Calculated properties

Within HSE06 + spin-orbit coupling, the Ge0.875Si0.125/Ge0.71875Si0.28125 heterojunction grown on Si(001) is found to have an Ec(Si0.28125Ge0.71875) - Ec(Si0.125Ge0.875) of -0.0706 eV, an Ev(Si0.125Ge0.875) - Ev(Si0.28125Ge0.71875) of 0.167 eV, a computed band gap of Ge0.875Si0.125 of 0.534 eV and a computed band gap of Ge0.71875Si0.28125 of 0.630 eV.
the GaSb0.5As0.5/Al0.25In0.75As heterojunction grown on InP(001) was studied in HSE06 + spin-orbit coupling, where its Ec(In0.75Al0.25As) - Ec(GaAs0.5Sb0.5) equals -0.296 eV, its Ev(GaAs0.5Sb0.5) - Ev(In0.75Al0.25As) equals 0.434 eV, its computed band gap of GaSb0.5As0.5 equals 0.741 eV and its computed band gap of Al0.25In0.75As equals 0.878 eV.
Within HSE06 + spin-orbit coupling, Al0.3125Ga0.6875As0.8125P0.1875/In0.25Al0.75P on In0.25Al0.75P(001) is found to have an Ec(In0.25Al0.75P) - Ec(Al0.3125Ga0.6875As0.8125P0.1875) of -0.390 eV, an Ev(Al0.3125Ga0.6875As0.8125P0.1875) - Ev(In0.25Al0.75P) of 0.704 eV, a computed band gap of Al0.3125Ga0.6875As0.8125P0.1875 of 1.88 eV and a computed band gap of In0.25Al0.75P of 2.20 eV.
Within HSE06 + spin-orbit coupling, the Ga0.5Al0.5As/Al0.25Ga0.75As0.375P0.625 heterojunction grown on GaAs(001) is found to have an Ec(Al0.25Ga0.75As0.375P0.625) - Ec(Al0.5Ga0.5As) of -0.210 eV, an Ev(Al0.5Ga0.5As) - Ev(Al0.25Ga0.75As0.375P0.625) of 0.0299 eV, a computed band gap of Ga0.5Al0.5As of 1.96 eV and a computed band gap of Al0.25Ga0.75As0.375P0.625 of 1.78 eV.
Within HSE06 + spin-orbit coupling, the InAs/Hg0.375Zn0.125Cd0.5Se0.5625Te0.4375 heterojunction grown on GaSb(110) (remark: this method failed a lab check: barrier for electrons) is found to have an Ec(Hg0.375Zn0.125Cd0.5Se0.5625Te0.4375) - Ec(InAs) of 0.295 eV.
Within HSE06 + spin-orbit coupling, the InAs/Al0.25In0.75As heterojunction grown on InAs(001) is found to have an Ec(In0.75Al0.25As) - Ec(InAs) of 0.315 eV, an Ev(InAs) - Ev(In0.75Al0.25As) of 0.0594 eV, a computed band gap of InAs of 0.300 eV and a computed band gap of Al0.25In0.75As of 0.674 eV.
the Ge/Ga0.625In0.375P heterojunction grown on Hg0.1875Zn0.8125Se(110) was studied in HSE06 + spin-orbit coupling (remark: this method failed a lab check: barrier for electrons), where its Ec(In0.375Ga0.625P) - Ec(Ge) equals 0.251 eV.
Within HSE06 + spin-orbit coupling, the Sn0.0625Ge0.9375/MgSe0.875S0.125 heterojunction grown on In0.3125Ga0.6875As(110) (remark: this method failed a lab check: barrier for electrons) is found to have an Ec(MgS0.125Se0.875) - Ec(Ge0.9375Sn0.0625) of 0.740 eV.